Simulation summary

formula, symmetry, functional, result
PtTeCl₂, P1̄, r²SCAN+rVV10, formation energy from the elements -0.64 eV/atom
TlAuPaTe3, P21/m, hybrid DFT (HSE06), calculated direct band gap 1.08 eV